Task: estimate the r2SCAN+rVV10 with HSE06 band edges result for P4/nmm PrOI(001) on I-42d CaGeN2(100) (remark: 4f levels left out).
Answer: valence band step from CaGeN2 to PrOI -1.85 eV and conduction band step from CaGeN2 to PrOI -1.54 eV

Q: What does r2SCAN+rVV10 with HSE06 band edges give for ScAlN2 (010) [Pmc2_1] [wurtzite (10-10)] on a MgGeN2 (100) [Pna2_1] substrate?
A: The valence band step from MgGeN2 to ScAlN2 is -0.04 eV and the conduction band step from MgGeN2 to ScAlN2 is 0.00 eV.